Calculated properties

When Pd$_{9}$Mn$_{2}$Zr (P4/mmm) (+2.4% uniaxial strain along [100]) is calculated with AM05, the D(E) averaged from about 0.4 eV below to about 0.4 eV above E$_{F}$ is 0.733 states/eV per atom, the spin polarization P close to the Fermi level is 9.61 % and the largest local magnetic moment (spin contribution) is 3.952 μB.

When ordered W$_{0.5}$Mo$_{0.5}$VSe$_{4}$ (Cm) is calculated with rev-vdW-DF2, the cell volume per atom is 20.0 Å³ per atom.

We ran r²SCAN on Zn$_{3}$Ni$_{3}$Sc$_{6}$BC$_{2}$ (C2/m) and found that its Ni-site bond length averaged over the 2 nearest neighbours is 1.851 Å.

We ran LDA on Al$_{6}$As$_{5}$Sb (Pm) and found that its hole effective mass m$_{h}$* harmonically averaged over directions is 0.252 m₀.

We ran MACE-MPA-0 (machine-learned potential) on NbTiO$_{4}$ (I-4m2) (+4.5% shear strain between [100] and [001]) and found that its total energy per atom referenced to zero strain is 2.993 meV/atom and its tangential stress is 1.767 GPa.

When In$_{5}$Au$_{6}$ (C2/m) is calculated with TM (remark: doubtful: it relaxed to a cell whose proportions differ from the given one's by over 8%), the D(E) averaged from about 0.4 eV below to about 0.4 eV above E$_{F}$ is 0.318 states/eV per atom.

When PtPd$_{2}$V$_{3}$ (P4/mmm) is calculated with mBEEF (remark: doubtful: the pseudopotential, basis or grid may have caused an error), the cell volume per atom is 13.6 Å³ per atom.

When ZrLa$_{2}$N$_{2}$Se$_{2}$ (I4/mmm) is calculated with PET-OMat-S+D3(BJ) (machine-learned potential), the VRH shear modulus G is 60.71 GPa, the Hill Young's modulus E$_{H}$ is 152.8 GPa, the C$_{11}$ is 238.6 GPa, the C$_{12}$ is 98.21 GPa, the C$_{13}$ is 39.01 GPa and the C$_{33}$ is 157.7 GPa.